First-principles data

Q: What does r2SCAN give for PtSrAs (P$\bar{6}$m2)?
A: The field gradient Vzz (Sr) is -2.59 ×10²¹ V/m², the field gradient's asymmetry (Sr) is 0.00, the quadrupole coupling size (Sr) is 19.1 MHz, the highest NQR line (Sr) is 3.18 MHz, the field gradient Vzz (As) is -8.19 ×10²¹ V/m² and the field gradient's asymmetry (As) is 0.00.

Task: estimate the r2SCAN result for Y3Pd2Ga7 (Cmmm).
Answer: field gradient Vzz (Pd) -4.40 ×10²¹ V/m², field gradient's asymmetry (Pd) 0.23, quadrupole coupling size (Pd) 70.2 MHz and highest NQR line (Pd) 20.9 MHz

Q: What does r2SCAN give for KSm(SO$_{4}$)$_{2}$·H$_{2}$O (P2$_{1}$/c)?
A: The electron density of states mass is 0.62 m_e, the effective density of conduction states at 300 K is 1.2e+19 per cm³, the distance to the next conduction band is 0.32 eV, the hole mass is 16 m_e, the hole density of states mass is 11 m_e and the effective density of valence states at 300 K is 8.6e+20 per cm³.

Task: estimate the HSE06 result for GaPOS$_{3}$ (P1).
Answer: theoretical least direct gap 4.21 eV and theoretical band gap with spin-orbit coupling 4.12 eV

Task: estimate the r2SCAN shifted to the HSE06 gap with spin–orbit coupling result for Ca2I3Cl (C2/m).
Answer: refractive index at 589 nm (nearly perpendicular to the bc plane) 1.89, refractive index at 589 nm (at 6° from c) 1.91 and refractive index at 589 nm (along b) 1.91

Q: What does r2SCAN give for Sn$_{2}$PdSr$_{2}$O$_{8}$ (C2/m)?
A: The bulk modulus is 113 GPa.

Q: What does HSE06 give for C$_{18}$H$_{10}$Ca$_{2}$CuO$_{14}$ (P$\bar{1}$)?
A: The sizes of the largest moments within atomic spheres (Cu) is 0.75 μB.

Q: What does r2SCAN give for Al$_{4}$Ni$_{2}$HfY (Amm2)?
A: The states at the Fermi level per eV per atom of its element (Y 4d) is 0.32, the states at the Fermi level per eV per atom of its element (Hf 5d) is 0.65, the states at the Fermi level per eV per atom of its element (Ni 3d) is 0.20 and the states at the Fermi level per eV per atom of its element (Al 3p) is 0.13.

Q: What does r2SCAN give for LiRu$_{2}$P$_{4}$O$_{14}$ (P$\bar{1}$)?
A: The energy of formation is -2.0 eV/atom.

Task: estimate the r2SCAN result for Ta2Co2InSb (I-42d).
Answer: gap slope with pressure 3.8 meV/GPa, theoretical gap slope with log volume -0.67 eV, theoretical least direct gap slope with log volume -0.67 eV and hydrostatic bulk modulus 177 GPa

Q: What does r2SCAN give for Al$_{2}$InMgBa (Imm2)?
A: The states at the Fermi level per eV per atom of its element (Ba 5d) is 0.51, the states at the Fermi level per eV per atom of its element (In 5s) is 0.019, the states at the Fermi level per eV per atom of its element (In 5p) is 0.43 and the states at the Fermi level per eV per atom of its element (Al 3p) is 0.28.

Task: estimate the r2SCAN+rVV10 result for NpK$_{2}$RbS$_{4}$ (P2/m).
Answer: net moment 0.0 μB/atom